First-principles data

At the r2SCAN level, an O atom (bonded to 1 In, 1 Ga and 1 Zn; 3.51 Å from the defect) at an O vacancy (charge 0; the missing O was bonded to 1 In and 3 Zn; nearest metals In at 1.5 Å, Zn at 2.0 Å, Zn at 2.1 Å, Zn at 2.2 Å and Ga at 3.9 Å) in amorphous InGaZnO4 (remark: not checked against measurements; a learned potential made the glass; with the core hole its sign may differ) shows an O 1s BE shift (initial state only) vs. mean O BE of the defect-free film of -0.10 eV and an O 1s BE shift (initial state only, same atom, defective minus pristine) of 0.08 eV.
At the harmonic transition-state theory on optB88-vdW//rev-vdW-DF2 level, the reaction Ru(CH3NC(CH3)NCH2)* → Ru* + CH3NC(CH3)NCH2* on Ru(10-15) (remark: the same calculation in rev-vdW-DF2 missed its lab check on barriers; the barrier may be too low, as DFT didn't follow the whole path) shows a log10 of the rate constant of the forward reaction in s⁻¹ at 200 °C of 5.2, a log10 of the rate constant of the forward reaction in s⁻¹ at 300 °C of 6.5, a log10 of the rate constant of the forward reaction in s⁻¹ at 400 °C of 7.4 and a log₁₀(k_−1/s⁻¹), reverse step, per site with θ = 1 for each reacting adsorbate, T = 300 °C of 5.9.
According to transition-state theory on HSE06-D3(BJ)//r²SCAN+rVV10, the reaction SiH3* → SiH2* + H* (decomposition of an adsorbed fragment; the group's H moves to a surface Si atom that is three or more bonds from its site, and its Si atom bonds to a surface Si atom that is two bonds from its site) at the two atoms of one dimer (Si-SiH3 and Si-H) on otherwise adsorbate-free Si(001) 2×1 surface with one C atom in the subsurface directly under the adsorption site (2.36 nm² surface cell) (remark: r2SCAN+rVV10 missed its lab check on barriers; a state with two lone dangling bonds may have a lower, spin-polarized form; the path was followed in a higher electronic state) has a log10 of the rate constant in s⁻¹ at 400 °C of 4.8, a log10 of the rate constant in s⁻¹ at 600 °C of 6.4, a log10 of the rate constant in s⁻¹ at 800 °C of 7.4 and a log10 of the rate constant in s⁻¹ at 1000 °C of 8.2.
At the r²SCAN ΔSCF on r²SCAN+rVV10 geometries level, a Si atom (in a molecule with no bond to the surface; bonded to N and 3 C) of intact adsorbed trimethyl(pyrrolidino)silane on non-crystalline SiO2 carrying 4.1 OH per nm² of surface (at a coverage of 0.69/nm²) (remark: not checked against measurements; one small patch, and a learned potential made the glass; the surface is metastable, as it has a lower form; at best metastable, as a reacted form is lower) shows a core-level Si 2p3/2 binding-energy shift (relative to Si bonded to N and 3 C in gaseous SiMe3(NC4H8)) of 0.67 eV, an initial-state part of the Si 2p3/2 shift (relative to Si bonded to N and 3 C in gaseous SiMe3(NC4H8)) of 1.23 eV and a final-state (screening) part of the Si 2p3/2 shift (relative to Si bonded to N and 3 C in gaseous SiMe3(NC4H8)) of -0.56 eV.
At the harmonic transition-state theory on rev-vdW-DF2 level, the surface reaction Al(N(CH3)2)2Cl(ads) → Al(N(CH3)2)2(ads) + Cl(ads) on NiAl(110) with mixed Al/Ni termination (remark: this method missed its lab check on barriers; the saddle has no imaginary mode on a rigid slab) shows a log10 of the rate constant of the forward reaction in s⁻¹ at 200 °C of 5.6, a log10 of the rate constant of the forward reaction in s⁻¹ at 300 °C of 7.2, a log10 of the rate constant of the forward reaction in s⁻¹ at 400 °C of 8.3, a log₁₀(k_−1/s⁻¹), reverse step, per site with θ = 1 for each reacting adsorbate, T = 300 °C of 12.5 and a log10 of the reaction probability per incident gas molecule at 300 °C of 0.0.
At the ωB97X-D3(BJ) level, gaseous InCl2(NMe3)⁻ (singlet, anion of: dichloro(trimethylamine)indium) shows a zero-point vibrational energy (ZPVE) of 3.377 eV.
At the HSE06 on r²SCAN geometries level, an In atom (bonded to 6 O; 3.47 Å from the defect) at interstitial H (charge -1; as a hydroxyl; nearest metals In at 2.6 Å, In at 2.8 Å, Zn at 2.8 Å, In at 2.9 Å and Zn at 3.0 Å) in a-InGaZnO (In:Ga:Zn = 4:2:3) (remark: such values missed their lab check, which had only other elements; a learned potential made the glass; it may ionize in a larger cell; metals trap two of the electrons, and in HSE06 such forms are almost never as stable as charge +1) shows a ¹¹⁵In quadrupolar coupling constant C_Q of -207 MHz.
At the r2SCAN level, an O atom (bonded to 1 In and 3 Zn; 3.79 Å from the defect) at an O vacancy (charge 0; the missing O was bonded to 1 In and 2 Zn; nearest metals In at 1.8 Å, Zn at 1.8 Å, Zn at 2.2 Å, Zn at 2.8 Å and In at 3.4 Å) in a-InGaZnO (In:Ga:Zn = 1:1:2) (remark: not checked against measurements; a learned potential made the glass; with the core hole its sign may differ) shows an O 1s BE shift (initial state only) vs. mean O BE of the defect-free film of 0.37 eV and an O 1s BE shift (initial state only, same atom, defective minus pristine) of -0.13 eV.